Computed values

Crystal  Space group  Functional  Average volume per atom [Å³ per atom]
SbSc6Se4  Cmcm  r²SCAN  21.4
BaS4W  P2_1/c  r²SCAN+rVV10  28.1